DFT results

tetragonal (P42/nmc) HfO2 with In on 18.8% of the cation sites and compensating vacancies on 4.69% of the O sites, stress-free, one quasi-random Hf26In6O61 cell; r2SCAN+rVV10 (remark: the tetragonal cell is distorted, and is tetragonal only on average); mean Born charge of indium 3.56 e; mean Born charge of hafnium 5.15 e; mean Born charge of oxygen -2.54 e
polar orthorhombic (Pca21) HfO2 with In on 12.5% of the cation sites and Nb on 12.5% of the cation sites, stress-free, one quasi-random Hf24In4Nb4O64 cell; r2SCAN+rVV10; mean Born charge of indium 3.67 e; mean Born charge of hafnium 5.25 e; mean Born charge of niobium 6.19 e; mean Born charge of oxygen -2.59 e
monoclinic ZrO2, space group P21/c, with In on 3.12% and Nb on 3.12% of cation sites, cell and ions relaxed to zero stress, single Zr30InNbO64 SQS cell; r2SCAN+rVV10; mean Born charge of indium 3.72 e; mean Born charge of zirconium 5.31 e; mean Born charge of niobium 6.25 e; mean Born charge of oxygen -2.65 e
vacancy-compensated In-doped ZrO2 (monoclinic, P21/c) with 6.25% In on cation sites and 1.56% vacancies on O sites, Zr30In2O63 SQS supercell, one configuration, matched to the polar phase's (001) plane at 0% biaxial strain, own lowest-energy orientation; r2SCAN+rVV10; mean Born charge of indium 3.56 e; mean Born charge of zirconium 5.27 e; mean Born charge of oxygen -2.62 e
tetragonal (P42/nmc) ZrO2 with In on 6.25% of the cation sites and Nb on 6.25% of the cation sites, stress-free, one quasi-random Zr28In2Nb2O64 cell; r2SCAN+rVV10; mean Born charge of indium 3.67 e; mean Born charge of zirconium 5.45 e; mean Born charge of niobium 6.21 e; mean Born charge of oxygen -2.69 e
monoclinic ZrO2, space group P21/c, with In on 6.25% and Ta on 6.25% of cation sites, cell and ions relaxed to zero stress, single Zr28In2Ta2O64 SQS cell; r2SCAN+rVV10; mean Born charge of indium 3.71 e; mean Born charge of zirconium 5.30 e; mean Born charge of tantalum 6.33 e; mean Born charge of oxygen -2.63 e